bilayer of α-In2Se3-type In2S3 (fourfold side up) on α-In2Se3-type In2S3 (fourfold side down) midway between AbBcA BaCcB and AbBcA CbAaC stacking, at +2% biaxial strain, sites lettered from the bottom, anions in capitals
functional: r2SCAN+rVV10
remark: not checked against measurements
ΔE vs. AbBcA BaCcB stacking: 25.18 meV per unit cell
interlayer spacing d (between the facing atomic planes): 3.102 Å